Simulation summary

Y6CoBi2 (#44) by r2SCAN+rVV10 → bulk modulus 59 GPa
Au2HfIn (Fm-3m) by r²SCAN → bulk modulus 145 GPa
Sn2O3 (#148) by r2SCAN+rVV10 → bulk modulus 40 GPa
C6H8N4S (C2/c) by r2SCAN+rVV10 → bulk modulus 16 GPa
MnPt7Ge2 (#139) by r²SCAN → bulk modulus 207 GPa
La2Pt7In12 (#174) by r2SCAN+rVV10 → bulk modulus 112 GPa
TiPt3Cu2 (#65) by r²SCAN → bulk modulus 221 GPa
U(C2O4)2·2H2O (C2/c) by r2SCAN+rVV10 → bulk modulus 39 GPa
Co8Rh15ZrS32 (Cm) by r²SCAN → bulk modulus 106 GPa
chalcopyrite LiInSe2 by r²SCAN → bulk modulus 34 GPa
Ag2CuSbS4 (#121) by r²SCAN → bulk modulus 61 GPa
Zr3Si2 (#127) by PBEsol → bulk modulus 142 GPa
Zr3Bi2Te (Cmcm) by r²SCAN → bulk modulus 92 GPa
TiVMo2 (#225) by r²SCAN → bulk modulus 207 GPa
PtIn16Nb15O48 (#146) by r2SCAN+rVV10 → bulk modulus 42 GPa
Zn2P2Se6 (C2/m) by r2SCAN+rVV10 → bulk modulus 32 GPa
NaInSb (P-3m1) by r²SCAN → bulk modulus 31 GPa
Nb3Te4S2 (#12) by r2SCAN+rVV10 → bulk modulus 36 GPa
La12Ni23Rh36Be (#187) by PBEsol → bulk modulus 183 GPa
BaPtAs2 (#63) by r²SCAN → bulk modulus 54 GPa
LiGeTe2 (#2) by r2SCAN+rVV10 → bulk modulus 22 GPa
SrNi2Pt3 (#191) by r²SCAN → bulk modulus 154 GPa
Na2Ni(C3H2O3N3)4·6H2O (#2) by r2SCAN+rVV10 → bulk modulus 34 GPa
Fe2HfAl (#225) by r²SCAN → bulk modulus 122 GPa